hybrid DFT (HSE06) gives ordered Mg0.5Zn0.5S0.5Se0.5 in Cm, No. 8 an enthalpy of formation of -1.18 eV atom⁻¹. BLYP predicts that AgMgSr6 in I4/mmm, No. 139 (remark: doubtful: it includes the strain energy of another functional's geometry) has an enthalpy of formation of -0.14 eV atom⁻¹. vdW-DF-cx predicts that Ga3NiIr2Ti3 in P-62m, No. 189 (remark: doubtful: it includes the strain energy of another functional's geometry) has an enthalpy of formation of -0.75 eV atom⁻¹. r2SCAN+SOC gives MoIr2 in Pnma (remark: doubtful: it includes the strain energy of another functional's geometry) an enthalpy of formation of -0.35 eV atom⁻¹. hybrid DFT (HSE06) gives GaZnNO in Pmc2_1, No. 26 an enthalpy of formation of -1.04 eV atom⁻¹. MACE-MPA-0 (machine-learned potential) predicts that PdMoHf4 in P4/mmm, No. 123 has an enthalpy of formation of -0.24 eV atom⁻¹. hybrid DFT (HSE06) gives Hf2Ni2Zn3 in C2/m (remark: doubtful: it includes the strain energy of another functional's geometry) an enthalpy of formation of -0.36 eV atom⁻¹. PET-OMAD-S (machine-learned potential) predicts that ordered Cd0.75Hg0.25Se0.25Te0.75 in Cm, No. 8 has an enthalpy of formation of -0.34 eV atom⁻¹. GAM gives CoPdSb4 in P2_1/c, No. 14 an enthalpy of formation of 0.07 eV atom⁻¹. optB86b-vdW gives Sn3Si6C in Imm2, No. 44 (remark: doubtful: it includes the strain energy of another functional's geometry) an enthalpy of formation of 0.36 eV atom⁻¹. MACE-MPA-0 (machine-learned potential) predicts that Ag3Ni5 in Fmmm, No. 69 has an enthalpy of formation of 0.27 eV atom⁻¹. DFT (r2SCAN) predicts that TiWGe4 in F222 has an enthalpy of formation of -0.09 eV atom⁻¹. TM gives tantalum diselenide in Cmce, No. 64 (remark: doubtful: it includes the strain energy of another functional's geometry) an enthalpy of formation of -0.84 eV atom⁻¹. DFT (r2SCAN) gives Ta5VFeIr in Pmm2 an enthalpy of formation of -0.22 eV atom⁻¹. DFT (r2SCAN) predicts that Nb3Hf2C2N3 in C2/m, No. 12 has an enthalpy of formation of -1.24 eV atom⁻¹. DFT-PBEsol gives NbCrBa2O6 in Fm-3m, No. 225 (remark: not the ground state) an enthalpy of formation of -2.86 eV atom⁻¹. DFT-PBEsol gives CaPd4Ga6 in P-6m2 an enthalpy of formation of -0.62 eV atom⁻¹. mBEEF predicts that ordered NaTa0.5Nb0.5Se1.5Te0.5 in Cm, No. 8 (remark: doubtful: it includes the strain energy of another functional's geometry) has an enthalpy of formation of -0.90 eV atom⁻¹. hybrid DFT (HSE06) gives Cd3S2Se in Fdd2, No. 43 (remark: doubtful: it includes the strain energy of another functional's geometry) an enthalpy of formation of -0.78 eV atom⁻¹. DFT-PBEsol gives GaSc4GeC2 in P-6m2, No. 187 an enthalpy of formation of -0.64 eV atom⁻¹. DFT (r2SCAN) predicts that Cu6Pt5PdNi2Co2 in P1, No. 1 has an enthalpy of formation of -0.01 eV atom⁻¹. DFT-PBEsol predicts that Co5MoCr2 in Cmmm, No. 65 has an enthalpy of formation of 0.05 eV atom⁻¹. MACE-MPA-0 (machine-learned potential) gives Sn2CeMg in I-42m, No. 121 an enthalpy of formation of -0.44 eV atom⁻¹. r2SCAN+D3(BJ) gives ordered Hf0.5Ti0.5Pd2Al in P-6m2, No. 187 an enthalpy of formation of -0.77 eV atom⁻¹.